1. gas-phase dissociation InH2(NEt2) → InH(NEt2) + H: ωB97M-V//ωB97X-D3(BJ) (remark: not checked against measurements) BDE at 0 K 3.07 eV
2. gas-phase dissociation RhH(chd) → RhH + chd, chd: 1,3-cyclohexadiene: r2SCAN-D4//ωB97X-D3(BJ) (remark: not checked against measurements) BDE at 0 K 2.35 eV
3. vapor-phase elimination of atomic O from MnO3Cl to give MnO2Cl: r2SCAN-D4//ωB97X-D3(BJ) (remark: not checked against measurements; the double hybrid and the other functionals disagree; a ground state's spin is unsure) BDE at 0 K 3.84 eV
4. gas-phase dissociation AuMe(C2H4) → AuMe + C2H4: ωB97M-V//ωB97X-D3(BJ) (remark: not checked against measurements) BDE at 0 K 1.23 eV
5. removal of OH from gaseous ZrCl(OH)3 to leave ZrCl(OH)2: B2GP-PLYP-D3(BJ)//ωB97X-D3(BJ) (remark: not checked against measurements) BDE at 0 K 5.41 eV
6. vapor-phase elimination of atomic Cl from NiHCl to give NiH: B2GP-PLYP-D3(BJ)//ωB97X-D3(BJ) (remark: not checked against measurements; spin-contaminated) BDE at 0 K 3.77 eV
7. gas-phase dissociation Al(nPr)Cl2 → Al(nPr)Cl + Cl: B2GP-PLYP-D3(BJ)//ωB97X-D3(BJ) (remark: not checked against measurements) BDE at 0 K 5.02 eV
8. the gas-phase dissociation MoCl5(SMe2) → MoCl5 + Me2S: ωB97M-V//ωB97X-D3(BJ) (remark: not checked against measurements) BDE at 0 K 0.83 eV
9. removal of NH2 from gaseous Cu(NH2)2 to leave Cu(NH2): ωB97M-V//ωB97X-D3(BJ) (remark: not checked against measurements; the double hybrid and the other functionals disagree) BDE at 0 K 2.65 eV
10. the gas-phase dissociation Ru(CO)2(PH3) → Ru(CO)(PH3) + CO: B2GP-PLYP-D3(BJ)//ωB97X-D3(BJ) (remark: not checked against measurements; a ground state's spin is unsure) BDE at 0 K 2.29 eV
11. vapor-phase elimination of atomic Cl from InHFCl to give InHF: r2SCAN-D4//ωB97X-D3(BJ) (remark: not checked against measurements) BDE at 0 K 3.84 eV
12. vapor-phase elimination of atomic O from CrO2F to give CrOF: ωB97M-V//ωB97X-D3(BJ) (remark: not checked against measurements; unsure, as CCSD(T) disagrees) BDE at 0 K 4.24 eV